Computed values

- the reaction MoO2I2* → MoOI2* + O* on Mo(321) precovered with 12.6 NH per nm², 1.11 nm² cell: rev-vdW-DF2 (remark: this method missed its lab check on clean surfaces' barriers; the barrier may be too high, as the path starts above the reactants' lowest state; the layer rearranges into a higher form than its reference, and a lower one may exist) transition-state energy referenced to the vapour-phase reactant -3.03 eV, change in apparent activation energy relative to the clean surface, both measured from the gas phase 3.84 eV